DFT results

crystal & system & functional & remark & intrinsic-atomic-orbital (IAO) charge of C (ground state) [e] \\
\hline
SiO2 on 4H-SiC(0001) and (000-1) & C atom (bonded to 3 C at 1.50 to 1.52 Å; 0.5 Å from the defect's centre; 6.6 Å into the 4H-SiC from the interface at the C face (000-1) of 4H-SiC) at a Si vacancy (charge +2; 6.4 Å into the 4H-SiC from the interface at the C face (000-1) of 4H-SiC) in a stack & HSE06 hybrid DFT & one small model of the interface; atoms move off their sites & 0.18 \\